Computed values

[HSE06+D3] C4H6O2S2 (space group P-1): longest distance from O to its first shell of neighbours = 1.230 Å
[r2SCAN] Nb₂O₅ (niobium oxide) (space group Pmma), biaxial ε∥ = -1%, (001) plane: longest distance from O to its first shell of neighbours = 2.152 Å, strain normal to the (001) plane = 0.625 %
[r2SCAN] CoVO₄ (cobalt vanadium oxide) (space group Cmmm), biaxial ε∥ = +2%, (100) plane: longest distance from O to its first shell of neighbours = 1.937 Å, strain normal to the (100) plane = -0.738 %
[HSE06] Gd2S3-type Y₂O₃, at a pressure of 2.5 GPa: longest distance from O to its first shell of neighbours = 2.645 Å, change in volume = -1.592 %
[r2SCAN] brookite TiO₂ (space group Pbca), uniaxial [100] strain of +0.75%: longest distance from O to its first shell of neighbours = 2.049 Å, mean transverse strain = -0.252 %
[r2SCAN+D3(BJ)] C₃H₆O (space group P2₁/c), at a pressure of 3 GPa: longest distance from O to its first shell of neighbours = 1.217 Å, change in volume = -15.52 %
[HSE06] LiTaO3 (space group Pnma), at 12 GPa: longest distance from O to its first shell of neighbours = 2.117 Å, change in volume = -17.36 %
[r2SCAN+D3(BJ)] RuO₄ (ruthenium oxide) (space group C2/c), biaxial ε∥ = -1%, (001) plane: longest distance from O to its first shell of neighbours = 1.688 Å, strain normal to the (001) plane = 0.513 %
[HSE06+D3] CO₂-III (space group Cmce), at a pressure of 4 GPa: longest distance from O to its first shell of neighbours = 1.160 Å, change in volume = -21.97 %
[HSE06] Bi₂WO₆ (bismuth tungsten oxide) (space group Aea2), biaxial ε∥ = +1%, (100) plane: longest distance from O to its first shell of neighbours = 2.813 Å, strain normal to the (100) plane = -0.422 %
[r2SCAN] Ca₃Ti₂O₇ (calcium titanium oxide) (space group Cmc2₁), biaxial ε∥ = -0.75%, (001) plane: longest distance from O to its first shell of neighbours = 2.007 Å, strain normal to the (001) plane = 0.714 %
[r2SCAN] Sr₂TeSeV₄O₁₆ (space group C2/m), uniaxial [100] strain of +0.5%: longest distance from O to its first shell of neighbours = 1.764 Å, mean transverse strain = -0.051 %
[HSE06+D3] C₁₄H₈O₂ (space group P2₁/c), at a pressure of 1 GPa: longest distance from O to its first shell of neighbours = 1.224 Å, change in volume = -6.615 %
[rVV10] CH₄N₂O (space group P2₁2₁2), at a pressure of 2 GPa: longest distance from O to its first shell of neighbours = 1.271 Å, change in volume = -11.13 %
[PBEsol] Mg₃ZnO₄ (magnesium zinc oxide) (space group Pmmm), biaxial ε∥ = +1%, (100) plane: longest distance from O to its first shell of neighbours = 2.143 Å, strain normal to the (100) plane = -0.514 %
[HSE06] CuV₂O₆ (copper vanadium oxide) (space group P1̄), uniaxial [001] strain of +1%: longest distance from O to its first shell of neighbours = 1.982 Å
[HSE06] HfGeO4 (space group I41/a), +2.25% shear strain between [110] and [001]: longest distance from O to its first shell of neighbours = 1.767 Å
[PBEsol] Sb7O5F11 (space group C2), at 2.5 GPa: longest distance from O to its first shell of neighbours = 2.225 Å, change in volume = -6.294 %
[HSE06] ScBiO₄ (scandium bismuth oxide) (space group Cmmm), at a pressure of 4 GPa: longest distance from O to its first shell of neighbours = 2.110 Å, change in volume = -2.234 %
[HSE06] Mg₃SnSi₂O₈ (space group C2/m), biaxial ε∥ = -1%, (100) plane: longest distance from O to its first shell of neighbours = 1.659 Å, strain normal to the (100) plane = 1.460 %
[r2SCAN+D3(BJ)] C₁₁H₆ClO₃P (space group P1̄), at a pressure of 3 GPa: longest distance from O to its first shell of neighbours = 1.401 Å, change in volume = -13.75 %
[r2SCAN] CaIn₂SiO₆ (space group Cc), biaxial ε∥ = -2.4%, (001) plane: longest distance from O to its first shell of neighbours = 2.510 Å, strain normal to the (001) plane = 1.824 %
[PBEsol] Sr₂WTiO₆ (strontium tungsten titanium oxide) (space group C2/m), uniaxial [100] strain of -2.4%: longest distance from O to its first shell of neighbours = 1.973 Å, mean transverse strain = 0.723 %